Simulation summary

Within r2SCAN+rVV10, SiMe3(OMe) adsorbed on bare β-Mo2N(001) (coverage 0.69 per nm², intact) (remark: the surface is metastable, as it has a lower form) is found to have a net Bader charge on the adsorbate of -0.09 e and a work function change on adsorption of -0.83 eV. CH3CH(CH3)NCHCNCH(CH3)CH3(a) → CH3CH(CH3)NCCHNC(CH3)CH3(a) + H(a) on CoSi(100)-Co/Si was studied in rev-vdW-DF2 (remark: not checked against measurements), where its reaction energy (each species adsorbed separately) equals 0.49 eV. Within binary-encounter-Bethe (BEB) theory on Hartree-Fock orbitals with an ωB97M-V threshold, gaseous HfF2(NMe2)2 (name: bis(dimethylamido)difluorohafnium) (remark: not checked against measurements; Hartree-Fock's electronic state may differ from DFT's) is found to have a peak total electron-impact ionization cross section of 20.0 Å² and an electron energy at the peak of the ionization cross section of 86 eV. Within ωB97M-V//ωB97X-D3(BJ), the gas-phase ion-pair formation e⁻ + PEt → P⁻ + C2H5⁺ + e⁻ (remark: not checked against measurements) is found to have a thermochemical threshold energy at 0 K of 9.86 eV. Within DD-PBE0 on HSE06 geometries, Mg substituting for Sn (Mg_Sn) in rutile SnO2 (No. 136) (charge 0, spin 1, about C2v symmetry, nucleus: Mg with 6 O at 2.01 to 2.22 Å, part of the defect, 2.22 Å from the atom with the most spin) (remark: the isotropic part lacks core polarization) is found to have an isotropic ²⁵Mg hyperfine coupling a of 1.45 MHz and an axial ²⁵Mg hyperfine coupling b (A∥ = a + 2b) of 0.12 MHz. Within r2SCAN-D4//ωB97X-D3(BJ), neutral loss of NH2 on electron ionization of gaseous HfCl(NH2) (products: HfCl⁺ + NH2 + 2 e⁻) (remark: not checked against measurements; the spin-orbit correction may lower a closed shell slightly too much) is found to have a thermochemical threshold energy at 0 K of 11.37 eV. The reaction O-H* + MoO2Cl2 → O-MoO2Cl* + HCl at a full inhibitor layer of bis(dimethylamino)dimethylsilane (bound by SiMe2(NMe2)2 + H* → SiC4H12N* + C2H7N; 3.1 per nm²), less one molecule per cell, on OH-terminated amorphous Ta2O5 (4.7 OH nm⁻²) (1.27 nm² cell, gas at 10 Pa) was studied in transition-state theory on optB88-vdW//r2SCAN+rVV10 (remark: not checked against measurements; one patch of a glass that a learned potential made; the slab has a lower form; with estimated vibrations), where its log10 of the net rate per site in s⁻¹, ignoring competing reactions (250 °C) equals 1.0, its log10 of the net rate per site in s⁻¹, ignoring competing reactions (400 °C) equals 0.6 and its log10 of the net rate per site in s⁻¹, ignoring competing reactions (550 °C) equals 0.4. Within ωB97X-D3(BJ), the gas-phase reaction CoCp(CO) + HOSiH2OSiH2OH → CoH(OSiH2OSiH2OH)Cp(CO) (second reactant: a molecular model of a pair of neighbouring silanols; surface modeled: silica) is found to have a Hirshfeld charge on the Co in the product of 0.13 e. Within DFT-r2SCAN, a Zn atom (bonded to 3 O and 1 H; to 4 O without the defect; 1.74 Å from the defect) at interstitial H (charge -1; as H on metal; nearest metals Ga at 1.6 Å, Zn at 1.7 Å, Ga at 2.5 Å, Ga at 3.0 Å and In at 3.0 Å) in a-In–Ga–Zn–O with cation ratio In:Ga:Zn = 2:3:1 (remark: not checked against measurements; a learned potential made the glass; usually not the lowest form at this charge; includes a lasting rearrangement of the glass; without the cell's charged background, about 0.2 eV higher per unit of positive charge; with the core hole its sign may differ) is found to have an initial-state Zn 1s binding-energy shift (relative to its element's mean in the defect-free film) of -0.40 eV and an initial-state Zn 1s binding-energy shift (relative to the same atom without the defect) of -0.10 eV. the gas-phase ion-pair formation e⁻ + Sn(iPr)(NMe2)3 → Sn(iPr)(NMe2)2⁺ + NMe2⁻ + e⁻ was studied in PBE0-D3(BJ)//ωB97X-D3(BJ) (remark: not checked against measurements), where its thermochemical threshold energy at 0 K equals 7.89 eV. the gas-phase reaction MoF5 + SiH4 → MoHF4 + SiH3F was studied in ωB97M-V//PBE0-D3(BJ) (remark: not checked against measurements), where its reaction enthalpy at 298 K equals -31.4 kJ/mol, its Gibbs energy of reaction at 298 K and 1 bar equals -35 kJ/mol, its Gibbs energy of reaction at 500 K and 1 bar equals -38 kJ/mol and its Gibbs energy of reaction at 700 K and 1 bar equals -41 kJ/mol. H at the Cu Σ11 (113) symmetric tilt GB with [1-10] tilt axis (fcc) (one solute atom per 0.85 nm²) was studied in RPBE (remark: only its sign in r2SCAN was checked against measurements), where its Rice-Wang change in the work of separation per solute atom (negative if embrittling) (solute left where the cleavage finds it) equals -0.57 eV.